Calculated properties

At the r2SCAN meta-GGA level, RhIr7 (Fm-3m) shows a formation energy from the elements of -0.01 eV atom⁻¹.